Simulation summary

According to CCSD(T)//ωB97X-D3(BJ), the protonolysis reaction WCl5(g) + HI(g) → WCl4I(g) + HCl(g) (remark: the same calculation in ωB97M-V missed its lab check on activation energies; strong spin-orbit coupling is left out; its basis overbinds saddles with such heavy atoms, so the barrier is probably too low) has an activation enthalpy at 298 K (from separated reactants, doublet path) of 10.0 kJ/mol.
At the PW6B95-D3(BJ)//ωB97X-D3(BJ) level, NbCl5 + SiHCl3 → Nb(SiCl3)Cl4 + HCl (silylation, gas phase) (remark: not checked against measurements) shows an activation enthalpy at 298 K (from separated reactants, singlet path) of 115.7 kJ/mol.
According to PBE0-D3(BJ), the gas-phase reaction WO2HI → WO2 + HI (remark: not checked against measurements; the saddle lies below the separated products) has an activation enthalpy at 298 K (one step) of 316.4 kJ/mol and an activation entropy at 298 K and 1 bar (one step) of 19 J/(mol K).
According to r2SCAN-D4//PBE0-D3(BJ), the gas-phase reaction ZrEt4 + H2S → ZrEt3(SH) + C2H6 (remark: not checked against measurements; the barrier from the reactants' complex may be much higher) has an activation enthalpy at 298 K (one step, from separated reactants) of -8.5 kJ/mol.